DFT results

non-crystalline InGaZnO<sub>4</sub> formed by cooling at 270 kelvin per picosecond, O atom (bonded to 1 In, 1 Ga and 1 Zn; 3.40 Å from the defect) at interstitial H (charge -1; as a hydroxyl; nearest metals Ga at 2.2 Å, Ga at 2.3 Å, Ga at 2.6 Å, Zn at 2.7 Å and Ga at 2.8 Å)
functional: DFT-r2SCAN
remark: such values missed their lab check; a learned potential made the glass; metals trap two of the electrons, and in HSE06 such forms are almost never as stable as charge +1; includes a lasting rearrangement of the glass
quadrupole coupling C_Q of ¹⁷O: 5.12 MHz
field-gradient asymmetry η: 0.71